Calculations on Ni(iPr-amd)2 adsorbed on Ni/Si-terminated NiSi(111) (iPr-amd: N,N'-diisopropylacetamidinate) with rev-vdW-DF2 yield a shortest bond from adsorbate Ni to surface Si of 2.21 Å, a shortest bond from adsorbate Ni to surface Ni of 2.68 Å, a shortest bond from adsorbate N to surface Si of 1.82 Å, a longest C-C bond length within the adsorbate of 1.54 Å, a longest Ni-N bond length within the adsorbate of 2.29 Å and a longest C-N bond length within the adsorbate of 1.50 Å.

Calculations on Ni(PF₃)₃(ads) on NiSi₂(111) with Si termination with rev-vdW-DF2 yield a shortest bond from adsorbate Ni to surface Si of 2.44 Å, a shortest bond from adsorbate Ni to surface Ni of 2.75 Å, a longest Ni-P bond length within the adsorbate of 2.15 Å and a F-P bond length within the adsorbate of 1.58 Å.